Computed values

The reaction B-O + HF → B-F + H-O of one molecule with one B-O bond in borosilicate glass with a 4:15 molar ratio of boron to silicon (model composition Si30B8O72) (at the top of the reaction barrier for one typical bond of 1.36 Å, first shell of 3 O around the attacked B and 1 B + 1 Si around the departing O, whose bond angle is 145°) was studied in r2SCAN+rVV10 (remark: the glass is a bond-switching model; the attacked bond doesn't fully break), where its Bader charge of the attacked B equals 2.44 e, its Bader charge of the leaving O equals -1.56 e, its Bader charge of the molecule's F equals -0.77 e and its Bader charge of the transferred H equals 0.70 e. Within r2SCAN+rVV10, the reaction B-N + NH3 → B-NH2 + H-N of one molecule with one B-N bond in trigonally bonded (sp²) a-BN (in the product state for one representative 1.5 Å B–N bond, attacked B initially coordinated by 3 N, leaving N by 3 B at 114° and 115° to that bond) (remark: the glass is a bond-switching model; other bonds change too) is found to have a Bader charge of the attacked B of 2.27 e, a Bader charge of the leaving N of -1.88 e, a Bader charge of the molecule's N of -1.74 e and a Bader charge of the transferred H of 0.40 e. Within r2SCAN+rVV10, the reaction B-C + H2O → B-OH + H-C of one molecule with one B-C bond in amorphous Si28B24N54C8H10 cell representing SiBCN with 8 at.% H (at one 1.61 Å bond picked as typical, with the attacked B bonded to 2 N and 1 C, and the leaving C to 1 B and 3 Si at angles of 102°, 110° and 132° to the bond, in the product) (remark: the glass is a bond-switching model) is found to have a Bader charge of the attacked B of 2.31 e, a Bader charge of the leaving C of -2.15 e, a Bader charge of the molecule's O of -1.46 e and a Bader charge of the transferred H of 0.03 e. The reaction B-O + HF → B-F + H-O of one molecule with one B-O bond in BPSG with an atomic ratio B:P:Si = 3:2:14 (modeled as Si28B6P4O75) (at one 1.37 Å bond picked for a low transition state, with the attacked B bonded to 3 O, and the leaving O to 1 B and 1 Si at an angle of 127° to the bond, in the product) was studied in r2SCAN+rVV10 (remark: the glass is a bond-switching model), where its Bader charge of the attacked B equals 2.45 e, its Bader charge of the leaving O equals -1.47 e, its Bader charge of the molecule's F equals -0.85 e and its Bader charge of the transferred H equals 0.67 e.